Calculated properties

CaThN2 in No. 141 was studied in r2SCAN+rVV10, where its crystal density equals 7.51 g cm⁻³, its ΔE vs. competing phases equals -175 meV per atom and its atomization energy per atom equals 6.24 eV per atom.

Within DFT (PBEsol), La3Te2I2 in No. 166 is found to have an ωln of 7.3 meV, a defect-free London length λL of 78 nm, an intrinsic coherence length ξ0 of 528 nm and an electron–phonon coupling constant times mean square phonon energy of 49 meV².

MgRhB in No. 216 was studied in DFT (r2SCAN), where its heat of formation equals 0.4 eV per atom.

LiBi3O6 in No. 148 was studied in r2SCAN+D4, where its crystal density equals 8.75 g cm⁻³ and its ΔE vs. competing phases equals 80 meV per atom.

Within G0W0 from r2SCAN (with r2SCAN's spin-orbit coupling added), Rb2ScCl5 in No. 123 is found to have a calculated direct bandgap Eg,dir (G0W0 with SOC) of 6.86 eV and a calculated difference between the direct and fundamental band gaps (G0W0+SOC) of 0.06 eV.

Within hybrid DFT (HSE06), C2H2NI in No. 12 is found to have a calculated Eg^dir of 3.49 eV.

BaTa2O5F2 in No. 139 was studied in r2SCAN+rVV10, where its G equals 72 GPa and its tensile modulus equals 175 GPa.

Within DFT (r2SCAN), PbBi2S4 in No. 166 is found to have a calculated Eg^dir of 0.88 eV.

BaMnAs2 in No. 11 was studied in DFT (r2SCAN), where its average volume per atom equals 26 Å³ per atom.

Within r2SCAN+U, Cs2KNiF6 in Fm-3m is found to have a crystal density of 4.40 g cm⁻³.

Li3SmTl4 in No. 123 was studied in DFT (r2SCAN), where its heat of formation equals -0.3 eV per atom.

Within DD-r2SCANH with spin-orbit coupling, LiBa2NpO6 in Fm-3m is found to have a smallest vertical gap relative to the band gap Eg, both from DD-r2SCANH of 0.00 eV.